We ran HSE06 on free-standing 2H-MoTe2 ML with Zr at one Mo site and an H atom adsorbed beside it (remark: the same atoms are lower as another defect; such sites, shapes and spins missed their lab check) and found that its distance from the Zr atom to its nearest neighbour, H (charge +1) is 1.99 Å, its Bader charge of the Zr atom (charge +1) is 1.60 e, its distance from the H atom to its nearest neighbour, Te (charge +1) is 1.87 Å, its Bader charge of the H atom (charge +1) is -0.26 e, its net spin moment (charge 0) is 1 μB and its distance from the Zr atom to its nearest neighbour, H (charge 0) is 1.99 Å.